DFT results

r²SCAN+U predicts that Li2CoFeO4 (space group C2/c) has a calculated least direct gap of 1.56 eV.
DFT (r2SCAN) gives Cr1 Nb2 Te4 (space group No. 12) an elastic constant (C46) of 0.9 GPa.
DFT (r2SCAN) predicts that Ca3 Pd4 Sn4 (space group No. 71) has an electrons per atom (filled shells, Pd 4d) of 9.4, a band centre from the Fermi level (filled shells, Pd 4d) of -3.09 eV, an electrons per atom (filled shells, Sn 5s) of 1.5, a band centre from the Fermi level (filled shells, Sn 5s) of -7.61 eV, an electrons per atom (filled shells, Sn 5p) of 3.2 and a band centre from the Fermi level (filled shells, Sn 5p) of -2.61 eV.
DFT (r2SCAN) predicts that Ag2 La8 Rh1 (space group No. 12) has a states at the Fermi level of 1.10 per eV per atom.
DFT (r2SCAN) gives Ba1 Mg1 Pt2 Si2 (space group No. 164) an interband ε2 (0.5 eV) of 18, an interband ε2 (0.75 eV) of 22, an interband ε2 (1 eV) of 19, an interband ε2 (1.25 eV) of 14, an interband ε2 (1.5 eV) of 12 and an interband ε2 (2 eV) of 7.3.
DFT (r2SCAN) predicts that Ag5 Ba2 In5 (space group No. 47) has a plasma frequency of 4.24 eV, a rms Fermi velocity of 6.29 ×10⁵ m/s, a resistivity times mean free path of 19.1 ×10⁻¹⁶ Ω m², a lowest plasma frequency of 3.39 eV, a highest plasma frequency of 5.34 eV and a resistivity times mean free path along best axis of 13.7 ×10⁻¹⁶ Ω m².
DFT (r2SCAN) gives Pd1 Ru5 V4 (space group No. 123) a field gradient Vzz (Pd) of 1.78 ×10²¹ V/m², a field gradient's asymmetry (Pd) of 0.00, a quadrupole coupling size (Pd) of 28.4 MHz and a highest NQR line (Pd) of 8.53 MHz.
DFT (r2SCAN) gives Ga3 Pd1 Sr2 (space group No. 25) a mean Bader charge (Sr) of 1.39 e, a mean Bader charge (Pd) of -1.11 e and a mean Bader charge (Ga) of -0.56 e.
r²SCAN+U predicts that Fe1 O6 Pb1 Pu1 (space group No. 163) has a largest spin moment within a sphere of 3.95 μB.
DFT (r2SCAN) predicts that Er3 N1 O1 S2 (space group No. 12) has a mean Bader charge (Er) of 2.01 e, a mean Bader charge (O) of -1.41 e, a mean Bader charge (N) of -1.81 e and a mean Bader charge (S) of -1.40 e.
r²SCAN+U predicts that Ba1 Dy1 Fe4 O7 (space group No. 1) has an electrons per atom (filled shells, O 2p) of 5.2 and a band centre from the valence band top (filled shells, O 2p) of -4.08 eV.
r²SCAN+rVV10 predicts that Ga1 Se3 Te4 Y8 (space group No. 166) has a calculated band gap of 0.00 eV.
DFT (r2SCAN) gives VPd8In2 (space group C2/m) an electrons per atom (filled shells, V 3d) of 3.6, a band centre from the Fermi level (filled shells, V 3d) of -1.83 eV, an electrons per atom (filled shells, Pd 4d) of 9.3, a band centre from the Fermi level (filled shells, Pd 4d) of -2.82 eV, an electrons per atom (filled shells, In 5s) of 1.1 and a band centre from the Fermi level (filled shells, In 5s) of -6.40 eV.
r²SCAN+rVV10 predicts that Cl5 P1 Sr4 (space group No. 71) has a mean electron mass of 0.52 electron masses.
r²SCAN+rVV10 gives As3 La8 Pt1 Te4 (space group No. 166) an electrons per atom (filled shells, La 5d) of 2.0, an electrons per atom (filled shells, La 4f) of 0.2, a band centre from the Fermi level (filled shells, La 4f) of -2.34 eV, an electrons per atom (filled shells, Pt 5d) of 8.9, a band centre from the Fermi level (filled shells, Pt 5d) of -3.61 eV and an electrons per atom (filled shells, As 4s) of 1.5.
DFT (r2SCAN) gives Y3Mg2RhIr2Zn (space group Amm2) an absorption of a small sphere in water (400 to 700 nm) of 15 μm²/μm³ and an absorption of a small sphere in water (700 to 1350 nm) of 4.3 μm²/μm³.